First-principles data

With ωB97X-D3(BJ), we obtain for gaseous NiHBr⁺ (doublet, rearranged, cation of: bromohydridonickel) a Ni-H distance of 2.965 Å, a Ni-Br distance of 2.400 Å and a Br-Ni-H angle of 28 degrees.
With ωB97X-D3(BJ), we obtain for gaseous NiH(dmap)⁺ (doublet, cation of: (1-dimethylamino-2-propoxo)hydridonickel) a Ni-H distance (center to ligand) of 1.464 Å, a Ni-O distance of 1.740 Å, a Ni-N distance of 1.871 Å, a H-Ni-N angle of 89 degrees, a H-Ni-O angle of 158 degrees and a N-Ni-O angle of 92 degrees.